First-principles data

## Mn6AlGaC2 (Fm-3m)
r2SCAN results
remark: doubtful
ΔH_mix relative to Mn₃AlC (Pm-3m) and Mn₃GaC (Pm-3m): 1.209 meV/atom